Crystal & Theory & Remark & Result \\
\hline
cubic RbF (100) on an orthorhombic Sr$_3$Sn$_2$O$_7$ (100) substrate & r²SCAN+rVV10 & - & work of separation 0.955 J/m²; shortest distance across 2.56 Å; interface dipole -0.954 eV \\
orthorhombic Ca$_3$AsN (100) on a tetragonal ScVO$_4$ (101) substrate & r²SCAN+rVV10 & - & work of separation 1.75 J/m²; shortest distance across 1.98 Å; interface dipole -1.43 eV \\
cubic NaCl (100) on a tetragonal InGaAs$_2$ (001) [zincblende (100)] substrate & r²SCAN+rVV10 & - & work of separation 0.224 J/m²; shortest distance across 2.61 Å; interface dipole -0.703 eV \\
orthorhombic MgGeN$_2$ (010) on a hexagonal GaN (11$\bar{2}$0) substrate & r²SCAN+rVV10 & - & work of separation 4.06 J/m²; shortest distance across 1.89 Å; interface dipole -0.725 eV \\
tetragonal V$_8$N (100) on a rhombohedral GeTe (11$\bar{2}$0) substrate & r²SCAN+rVV10 & this method failed a lab check: work of separation & work of separation 2.90 J/m² \\
monoclinic HfO$_2$ (111) on a tetragonal AlInAs$_2$ (100) [zincblende (110)] substrate & r²SCAN+rVV10 & - & work of separation 1.15 J/m²; shortest distance across 1.83 Å; interface dipole -1.02 eV \\
orthorhombic NaMgF$_3$ (010) on a hexagonal CaP (10$\bar{1}$0) substrate, coincidence cell 2 & r²SCAN+rVV10 & - & work of separation 1.02 J/m²; shortest distance across 2.21 Å; interface dipole -0.809 eV \\
cubic SrF$_2$ (111) on a hexagonal CuI (10$\bar{1}$0) substrate & r²SCAN+rVV10 & - & work of separation 0.372 J/m²; shortest distance across 2.12 Å; interface dipole -0.759 eV \\
cubic K (100) on a rhombohedral Al$_2$O$_3$ (11$\bar{2}$3) substrate & r²SCAN+rVV10 & this method failed a lab check: work of separation & work of separation 1.15 J/m² \\
cubic Rh$_2$P (110) on a cubic NbRh$_3$ (110) substrate & r²SCAN+rVV10 & - & work of separation 4.39 J/m²; shortest distance across 2.15 Å; contact potential 0.806 eV \\
film of Sc (0001) on Sc$_2$O$_3$ (110) & r²SCAN+rVV10 & this method failed a lab check: a work of adhesion's change between two substrates & work of separation 1.99 J/m²; work of adhesion (at most twice the metal's surface energy) 1.99 J/m²; contact angle 71.0 degrees \\
TaN (10$\bar{1}$0) (P$\bar{6}$2m) on a hexagonal Si$_3$N$_4$ (10$\bar{1}$0) substrate & r²SCAN+rVV10 & this method failed a lab check: work of separation & work of separation 4.25 J/m² \\
film of Pd (001) on MgGa$_2$O$_4$ (001) & r²SCAN+rVV10 & this method failed a lab check: a work of adhesion's change between two substrates & work of separation 1.14 J/m²; work of adhesion (at most twice the metal's surface energy) 1.14 J/m²; contact angle 117 degrees \\
cubic SrCl$_2$ (111) on a rhombohedral Sb$_2$Te$_3$ (0001) substrate & r²SCAN+rVV10 & - & work of separation 0.174 J/m²; shortest distance across 3.56 Å; interface dipole 0.0859 eV \\
P-3m1 MgBr2(0001) on C2/m In2Ge2O7(010) & r²SCAN+rVV10 & - & work of separation 0.328 J/m²; shortest distance across 2.90 Å; interface dipole -0.628 eV \\
cubic CaSe (100) on a cubic PbS (100) substrate & r²SCAN+rVV10 & - & work of separation 0.950 J/m²; shortest distance across 2.85 Å; interface dipole -0.343 eV \\
orthorhombic PdSe$_2$ (001) on a rhombohedral BaTiO$_3$ (11$\bar{2}$0) substrate & r²SCAN+rVV10 & - & work of separation 0.406 J/m²; shortest distance across 2.92 Å; interface dipole -0.0858 eV \\
cubic KH (100) on a tetragonal SrZnF$_4$ (001) substrate & r²SCAN+rVV10 & - & work of separation 0.526 J/m²; shortest distance across 2.56 Å; interface dipole -1.47 eV \\
Pnma LaScO3(111) on P4mm BaTiO3(210), fit 3 & r²SCAN+rVV10 & - & work of separation 2.64 J/m²; shortest distance across 1.82 Å; interface dipole -0.872 eV \\
P63mc BeO(10-10) on I41/amd Mg2NF(001) & r²SCAN+rVV10 & - & work of separation 1.29 J/m²; shortest distance across 1.78 Å; interface dipole 1.19 eV \\
cubic GaSb (100) on a cubic LaP (100) substrate & r²SCAN+rVV10 & - & work of separation 1.00 J/m²; shortest distance across 2.38 Å; interface dipole 0.888 eV \\
cubic Rh$_2$P (110) on an orthorhombic AlGaN$_2$ (100) [wurtzite (11-20)] substrate & r²SCAN+rVV10 & this method failed a lab check: work of separation & work of separation 2.03 J/m² \\
Pnma SrZnO2(001) on Fd-3m Ge(111) & r²SCAN+rVV10 & - & work of separation 1.38 J/m²; shortest distance across 1.91 Å; interface dipole -2.34 eV \\
trigonal SnSe$_2$ (0001) on a cubic MgSe$_2$ (100) substrate & r²SCAN+rVV10 & - & work of separation 0.245 J/m²; shortest distance across 3.24 Å; interface dipole 0.0837 eV \\
I41/amd TiO2(112) on Cmcm Gd3NbO7(010) & r²SCAN+rVV10 & - & work of separation 1.47 J/m²; shortest distance across 1.79 Å; interface dipole 0.539 eV \\
hexagonal Na$_3$Sb (10$\bar{1}$0) on an orthorhombic SrCaSi (001) substrate & r²SCAN+rVV10 & - & work of separation 0.621 J/m²; shortest distance across 3.03 Å; interface dipole -0.338 eV \\
cubic Li (110) on a cubic PrB$_6$ (111) substrate & r²SCAN+rVV10 & - & work of separation 1.46 J/m²; shortest distance across 2.23 Å; contact potential -0.879 eV \\
cubic Au (110) on a cubic Cr (110) substrate, coincidence cell 2 & r²SCAN+rVV10 & - & work of separation 3.64 J/m²; shortest distance across 2.64 Å; contact potential 0.201 eV \\
cubic Pd (111) on a hexagonal AlN (11$\bar{2}$0) substrate & r²SCAN+rVV10 & this method failed a lab check: work of separation & work of separation 2.66 J/m² \\
rhombohedral PdCoO$_2$ (01$\bar{1}$2) on a cubic Ti$_3$InN (100) substrate & r²SCAN+rVV10 & - & work of separation 3.49 J/m²; shortest distance across 2.06 Å; contact potential 1.44 eV \\
cubic KBr (100) on a tetragonal CaO$_2$ (001) substrate & r²SCAN+rVV10 & - & work of separation 0.376 J/m²; shortest distance across 3.09 Å; interface dipole -0.297 eV \\
cubic NaCl (100) on an orthorhombic SrZnO$_2$ (001) substrate & r²SCAN+rVV10 & - & work of separation 0.642 J/m²; shortest distance across 2.18 Å; interface dipole -1.06 eV \\